crystal & space group & method & average nearest-neighbor distance around Si (CN = 14) [Å] & average nearest-neighbor distance around Ge (CN = 14) [Å] \\
\hline
monoclinic WNb$_2$Si$_4$Ge$_2$ & C2, No. 5 & r2SCAN & 2.859 & 2.867 \\